First-principles data

* N on O's site with added F near the interface of amorphous SiO2 on amorphous InGaZnO4 (model 2), 6.4 Å into the amorphous InGaZnO4 from interface 1: DFT-HSE06 (remark: one site in one model; a metastable level; the glass itself may hold the carrier; includes a wider rearrangement of the stack; its depth differs with its charge; this method missed its lab check) transition level above valence band of amorphous InGaZnO4 (0/-1) 2.00 eV
* an O vacancy with added H and F near the interface of amorphous Al2O3 on amorphous InGaZnO4, 0.7 Å into the amorphous InGaZnO4 from interface 2: DFT-HSE06 (remark: one site in one model; one charge is only metastable; an unsure charge correction; this method missed its lab check) transition level above valence band of amorphous InGaZnO4 (+2/+1) 5.85 eV